Simulation summary

| Crystal | Symmetry | Method | Result |
|---|---|---|---|
| LiCdBi | Cmcm, orthorhombic | r²SCAN+rVV10 | density ρ 7.606 g/cm3; average nearest-neighbor distance 2.946 Å; lattice parameter a 3.149 Å; cell length b 19.36 Å; lattice parameter c 4.702 Å; ⟨dNN⟩ (Cd site, 10-fold coordination) 2.993 Å |
| Y2Ni2CGe2 | C2/m | r2SCAN | average distance from the Ni site to its first coordination shell 1.801 Å |